WMoGeSi3 (Amm2), (010) surface, 4.6 Å film by WC -> work function Φ 4.5 eV
Ga3 In3 S2 Se4, Cl(S) defect (next to 2 Ga and 1 In) in a sheet, x_Cl = 25% by PBEsol -> work function Φ 4.1 eV
Mo1 N2 V1(11-20) surface (P-6m2, #187), 4.2 Å thick by LDA -> work function Φ 4.5 eV
Ti3Pb (P63/mmc), (0001) surface, 4.7 Å film by PBE -> work function Φ 4.2 eV
strontium disilicide(11-20) surface (R-3m, #166), 7.8 Å thick by PBEsol -> work function Φ 3.0 eV
Cu4 Ni1, (001)-cut slab, roughly 11 Å in thickness, a {311} face of the cubic parent, outermost copper substituted with silver by PBE -> work function Φ 4.2 eV
Ge2 Ni2 Sr1(100) surface (I4/mmm, #139), 6.2 Å thick by vdW-DF-C09 -> work function Φ 3.3 eV
Co1 Mn1 Sc1 V1(110) surface (P4mm, #99), 6.2 Å thick by AM05 (remark: doubtful) -> work function Φ 3.6 eV
C1 Ge1 Si1 Sn1(11-20) surface (P3m1, #156), 5.6 Å thick by PBE -> work function Φ 4.9 eV
TaW2 (Fmmm), (001) surface, 6.8 Å film by rev-vdW-DF2 -> work function Φ 5.1 eV
Lu1 Mg1(11-20) surface (P-6m2, #187), 4.9 Å thick by PBEsol -> work function Φ 3.3 eV
low-temperature LaIr2Si2(100) surface, 6.2 Å thick by vdW-DF-cx -> work function Φ 3.9 eV
C1 N1 Ti2(100) surface (Pmmn, #59), 9.0 Å thick by r2SCAN -> work function Φ 3.6 eV
Al4 Ta1 Ti1(010) surface (Amm2, #38), 3.9 Å thick by PBE -> work function Φ 4.2 eV
NiAs-type manganese antimonide(11-20) surface (P63/mmc, #194), 6.1 Å thick by PBE -> work function Φ 4.3 eV
Ag1 Al3, (100)-cut slab, roughly 10 Å in thickness, a {111} face of the cubic parent, outermost aluminum substituted with tin by LDA -> work function Φ 4.3 eV
HfZrSe4 (R-3m), (11-20) surface, 7.5 Å film by PBE -> work function Φ 4.8 eV
CoZn (P63/mmc), (10-10) surface, 9.0 Å film by WC -> work function Φ 4.4 eV
C4 Si1(10-11) surface (R-3m, #166), 7.1 Å thick by PBEsol -> work function Φ 5.5 eV
Al1 Ni1 Zr1(10-10) surface (P-62m, #189), 5.9 Å thick by PBEsol -> work function Φ 3.7 eV
H4 Li4 Rh1(001) surface (I4/m, #87), 8.1 Å thick by PBEsol -> work function Φ 3.1 eV
rock-salt hafnium nitride(001) surface (Fm-3m, #225), 4.5 Å thick by PBEsol -> work function Φ 2.2 eV; vs expt.: HfN (Fm-3m): work function = 3.7 eV
S1 Se1 Ti1 (P3m1, #156), free-standing 2D crystal, 4-layer by PBE+D3(BJ) (remark: doubtful) -> work function Φ 5.4 eV
B2 TiZn (Pm-3m), (110) surface, 6.6 Å film by PBEsol -> work function Φ 4.4 eV